Computed values

ωB97M-V//ωB97X-D3(BJ) gives gaseous MnI(CO)2 (name: dicarbonyliodomanganese) (remark: spin-contaminated) a C 2p AO contribution to the excess-electron MO (optimized anion) of 40 %, a Mn 3d AO contribution to the excess-electron MO (optimized anion) of 30 %, an O 2p AO contribution to the excess-electron MO (optimized anion) of 23 %, a proportion of the added electron's orbital lying outside the occupied shells of the free atoms at the optimized anion geometry of 6 % and a r_rms of the extra electron's orbital in the relaxed anion of 1.8 Å.

ωB97M-V//ωB97X-D3(BJ) predicts that gaseous Hthd (name: 2,2,6,6-tetramethyl-3,5-heptanedione (enol)) (remark: more diffuse functions might bind the anion more; the ion is at best metastable) has a C 2p AO contribution to the excess-electron MO (optimized anion) of 70 %, an O 2p AO contribution to the excess-electron MO (optimized anion) of 24 % and a r_rms of the extra electron's orbital in the relaxed anion of 2.1 Å.

ωB97M-V//ωB97X-D3(BJ) predicts that gaseous B(vinyl)2 (name: divinylboron) has a C 2p AO contribution to the excess-electron MO (optimized anion) of 60 %, a B 2p AO contribution to the excess-electron MO (optimized anion) of 33 %, a proportion of the added electron's orbital lying outside the occupied shells of the free atoms at the optimized anion geometry of 4 % and a r_rms of the extra electron's orbital in the relaxed anion of 2.0 Å.

ωB97M-V//ωB97X-D3(BJ) predicts that gaseous Co(CO)2 (name: dicarbonylcobalt) (remark: a ground state's spin is unsure; spin-contaminated) has a C 2p AO contribution to the excess-electron MO (optimized anion) of 65 %, an O 2p AO contribution to the excess-electron MO (optimized anion) of 22 %, a proportion of the added electron's orbital lying outside the occupied shells of the free atoms at the optimized anion geometry of 13 % and a r_rms of the extra electron's orbital in the relaxed anion of 2.4 Å.